According to PBEsol+D3, SnGeSi2O8 (P1) has a calculated Eg of 2.89 eV.
At the PW91 level, a neutral P vacancy (site 6 of 6) in GaAlP2 (P3m1) (36-atom cell, from the pure elements) (remark: doubtful: it includes the strain energy of another functional's geometry) shows a formation energy of 3.05 eV.
At the PBE level, In4GaAs5 (Imm2) shows a bulk elastic modulus of 50 GPa.
At the PBE level, ordered AlAs₀.₇₅P₀.₂₅ (Pm3̄m, #221) shows a bulk elastic modulus of 86 GPa.
According to PBE+D3, As1 Bi4 Cl1 Te4 (C2/m, #12) has a calculated Eg of 0.00 eV.
According to r2SCAN, lutetium incorporated on the yttrium sublattice in Al2 Y1 (Fd3̄m, #227) (1/8 substitution) has a substitution energy of 0.17 eV.
At the PBE+D3 level, a neutral antimony vacancy (site 5 of 6) in Al5 Ga1 Sb6 (Pm, #6) (24-atom cell, chemical potentials of the pure elements) (remark: doubtful: it includes the strain energy of another functional's geometry) shows a formation energy of 3.27 eV.
According to rigid-ion Morse (force field), Sr2ZrTiO6 (I4/m) has a cell volume per atom of 13.1 Å^3/atom.